First-principles data

crystal; symmetry; case; method; remark; result
BiIn4Te3; #139; -; Meep, on r2SCAN; -; "wire-grid extinction ratio at 193 nm 13.3 dB; wire-grid transmittance at 193 nm 26 %"
Ba3IrO5; #71; -; Meep, on r2SCAN; -; "wire-grid extinction ratio at 193 nm 38.3 dB; wire-grid transmittance at 193 nm 21 %"
tetragonal Cr2CuO4; #141; -; Meep, on r2SCAN+U with the gap of HSE06; -; "wire-grid extinction ratio at 193 nm 17.4 dB; wire-grid transmittance at 193 nm 36 %"
Co2La9Sn3; #164; -; Meep, on r2SCAN; -; "wire-grid extinction ratio at 193 nm 6.3 dB; wire-grid transmittance at 193 nm 27 %"
Ga3PSe3; #31; gap: HSE06, wavelength: 193, period: 100, width: 30, height: 150; an index that was given by hand; with an index that was given by hand; "wire-grid extinction ratio at 193 nm 20.2 dB; wire-grid transmittance at 193 nm 33 %; film's refractive index n at 193 nm 1.62; film's extinction coefficient k at 193 nm 2.47"
BeN4Si2Zn; #4; -; Meep, on r2SCAN with the gap of HSE06; -; "wire-grid extinction ratio at 193 nm 2.2 dB; wire-grid transmittance at 193 nm 80 %"
In5LaRh; #123; -; Meep, on r2SCAN; -; "wire-grid extinction ratio at 193 nm 14.7 dB; wire-grid transmittance at 193 nm 30 %"
N7ScSi4Sr; #186; gap: G0W0, wavelength: 193, period: 100, width: 30, height: 150; Meep, on r2SCAN with the gap of G0W0@r2SCAN; -; "wire-grid extinction ratio at 193 nm 19.8 dB; wire-grid transmittance at 193 nm 29 %"